DFT results

## titanium dinitride (space group I4/mcm)
DFT-PBE results
density: 5.02 g/cm³
energy above competing phases: 414 meV/atom
cohesive energy: 6.01 eV/atom
states at Fermi level: 0.15 per eV per atom

## GdCu (space group Cmcm)
DFT-r2SCAN results
density: 8.34 g/cm³
energy above competing phases: -36 meV/atom
cohesive energy: 4.15 eV/atom
states at Fermi level: 0.76 per eV per atom

## KIn3S4 (space group I422)
DFT-HSE06 results
calculated least direct gap: 2.66 eV

## Pd4InAl3 (space group P21), (100) slab
learned potential, on a structure that it relaxed and DFT didn't results
adsorption energy of H by a learned potential, on a structure that it relaxed and DFT didn't: 0.22 eV
adsorption energy of CO by a learned potential, on a structure that it relaxed and DFT didn't: -0.75 eV
adsorption energy of H less that of CO by a learned potential, on a structure that it relaxed and DFT didn't: 0.97 eV

## Co2NiCu (space group R-3m)
DFT-r2SCAN results
density: 9.19 g/cm³
energy above competing phases: 35 meV/atom
cohesive energy: 4.48 eV/atom
states at Fermi level: 0.85 per eV per atom

## CsHf3Bi2Sb3 (space group P63/mmc)
r2SCAN+rVV10 results
net moment: 0.00 μB/atom

## TlSrOBr (space group P21/m)
r2SCAN+rVV10 results
net moment: 0.00 μB/atom

## Ag(100)|NiO|NiO|ZnO at +0.7% strain
VASP (PBE+U) results
work function: 3.47 eV
ordering energy: 46.3 meV
work of separation: 0.472 J/m²

## Ba3Re2Os4P6 (space group I4/mmm)
DFT-r2SCAN results
volume: 20.3 Å³/atom

## CsCu4Au6 (space group P4/mmm)
DFT-PBE results
volume: 19.9 Å³/atom

## NiBi3 (space group Pnma)
r2SCAN+rVV10 results
net moment: 0.00 μB/atom

## GdNi3 (space group R-3m), (0001) slab
learned potential, on a structure that it relaxed and DFT didn't results
adsorption energy of H by a learned potential, which relaxed the structure: -0.76 eV
adsorption energy of N by a learned potential, which relaxed the structure: -0.91 eV
adsorption energy of H less that of N by a learned potential, which relaxed the structure: 0.15 eV

## 4H-SiC sample with 10^20.65 gallium impurity atoms per cubic centimeter, grown at an anion share of 1 and a temperature of 2200 °C
HSE06 defect energies in mass action results
log10 of the holes per cm³: 19.03
supersaturation: 0.902 eV

## Y2MgNi2 (space group P4/mbm)
DFT-r2SCAN results
net moment: 0.00 μB/atom

## HfPd (space group Pmma), (100) slab
r2SCAN+rVV10 results
surface energy: 2.06 J/m2

## matlockite-type lead fluoroiodide
HSE06+D3 results
energy of formation: -1.55 eV/atom

## AcCuSe2 (space group Cmc21)
DFT-r2SCAN results
volume: 25.2 Å³/atom

## Pt3Au overlayer on Ru(0001) (+1.5% strain, 120 °C)
RPBE adsorption energies and vibrations in a desorption rate by detailed balance results
desorption temperature: 255 K

## NiCu3Al7 (space group R3m)
DFT-r2SCAN results
density: 4.43 g/cm³
energy above competing phases: 6 meV/atom
cohesive energy: 4.09 eV/atom
states at Fermi level: 0.26 per eV per atom

## U2Co6Al19 (space group C2/m)
DFT-r2SCAN results
calculated band gap: 0.00 eV

## Sr2AlNbO6 (space group R-3m), neutral O vacancy, O-rich
DFT-r2SCAN results
defect formation energy: 6.11 eV

## RaBe2O3 (space group R3)
r2SCAN+rVV10 results
energy of formation: -2.87 eV/atom

## CuInSe2:Cd ([Cd] = 10^20.1 cm⁻³, growth temperature 950 °C, anion share 0.95, Cu share 1)
Our DFT code (r2SCAN) results
log10 of the holes per cm³: 21.16
log10 of the compensating charge per cm³: 19.56
supersaturation: -0.330 eV

## YCuOSe (space group R-3m), (10-14) surface
learned potential, on a structure that it relaxed and DFT didn't results
adsorption energy of CO by a learned potential, on a structure that it relaxed and DFT didn't: -0.42 eV